Simulation summary

At the r²SCAN level, the (101) Mn2Fe2AlB4 surface (Immm) shows a surface energy of 2.2 J/m².

At the r²SCAN level, the (101) VCrMn4Co6B6 surface (Amm2) shows a surface energy of 2.8 J/m².

According to r²SCAN, the (10-17) surface of Ti3Ta4W3B8C4N2 (P-6m2) has a surface energy of 3.2 J/m².

At the r²SCAN+rVV10 level, the (121) CdSbAs surface (I212121) shows a surface energy of 0.6 J/m².

According to r²SCAN, the (01-1) Tc2As3 surface (P-1) has a surface energy of 0.7 J/m².

According to r²SCAN, the (21-30) Fe3As surface (P63/mmc) has a surface energy of 1.2 J/m².

According to r²SCAN, the (100) HfVF6 surface (Fm-3m) has a surface energy of 0.5 J/m².

At the r²SCAN level, the (11-20) surface of Li11Ni13O32 (R32) shows a surface energy of 1.3 J/m².

At the r²SCAN+U level, the (001) lithium iron(III) diphosphate surface (P21) shows a surface energy of 0.9 J/m².

According to r²SCAN+rVV10, the (221) surface of Re3HSe4 (Cmcm) has a surface energy of 0.5 J/m².

At the r²SCAN level, the (112) Zr3SiO8 surface (I-42m) shows a surface energy of 1.5 J/m².

According to r²SCAN, the (001) surface of Sr2Tc3O8 (Cmmm) has a surface energy of 1.3 J/m².